1. kesterite-type Cu2ZnGeS4, substitutional Ti impurity at the Zn site, substituted fraction x = 1/4: HSE06 theoretical E<sub>LUMO</sub> − E<sub>HOMO</sub> 0.896 eV, net μ<sub>spin</sub> per cell 2 Bohr magnetons, largest single-site spin moment (m<sub>max</sub>) 1.404 Bohr magnetons
2. orthorhombic InS, Rh<sub>In</sub> defect, 12.5% Rh: MGGAC theoretical E<sub>LUMO</sub> − E<sub>HOMO</sub> 0.000 eV
3. SnGe<sub>5</sub>Si<sub>2</sub> in Pm, Ge<sub>Sn</sub>[0] defect, 32-atom cell: vdW-DF3-opt2 (remark: doubtful: the k-points may have missed a band edge, or a crossing of bands) theoretical E<sub>LUMO</sub> − E<sub>HOMO</sub> 0.102 eV
4. FeVP<sub>2</sub>O<sub>8</sub>F<sub>2</sub> in P-1, Va<sub>F</sub>[0] defect, 28-atom cell: DD-r²SCANH theoretical E<sub>LUMO</sub> − E<sub>HOMO</sub> 2.248 eV, net μ<sub>spin</sub> per cell 11 Bohr magnetons, largest single-site spin moment (m<sub>max</sub>) 4.320 Bohr magnetons
5. barium nickelate in P63mc, Ni-site Ta, substituted fraction x = 1/6: PBE0 theoretical E<sub>LUMO</sub> − E<sub>HOMO</sub> 2.306 eV, net μ<sub>spin</sub> per cell 1 Bohr magnetons, largest single-site spin moment (m<sub>max</sub>) 0.865 Bohr magnetons
6. ilmenite MgTiO<sub>3</sub>, Ru<sub>Mg</sub> defect, 1 in 8: HSE06 theoretical E<sub>LUMO</sub> − E<sub>HOMO</sub> 2.576 eV
7. Sn<sub>3</sub>Pt<sub>2</sub>S<sub>8</sub>Se<sub>2</sub> in P3m1, As<sub>S</sub> defect (site 5 of 8), 1 in 24: LDA theoretical E<sub>LUMO</sub> − E<sub>HOMO</sub> 0.000 eV
8. Ge<sub>7</sub>S<sub>3</sub>SeTe<sub>3</sub> in P1, Sb<sub>Ge</sub> defect (next to 1 S and 2 Se), 1 in 14: HSE06 (remark: doubtful: it relaxed to a cell whose proportions differ from the given one's by over 8%) theoretical E<sub>LUMO</sub> − E<sub>HOMO</sub> 0.000 eV
9. montroydite (HgO), Bi<sub>Hg</sub> defect, 25% Bi: optB88-vdW theoretical E<sub>LUMO</sub> − E<sub>HOMO</sub> 0.000 eV
10. CaRu2O6 in P-31m, neutral O vacancy, 27-atom cell: BLYP theoretical E<sub>LUMO</sub> − E<sub>HOMO</sub> 0.000 eV
11. In<sub>3</sub>AlSb<sub>4</sub> in C2, v<sub>Al</sub>[0] defect, 48-atom cell: HSE06 theoretical E<sub>LUMO</sub> − E<sub>HOMO</sub> 0.000 eV
12. In<sub>4</sub>Ga<sub>4</sub>S<sub>3</sub>Se<sub>5</sub> in P3m1: rVV10 theoretical E<sub>LUMO</sub> − E<sub>HOMO</sub> 0.162 eV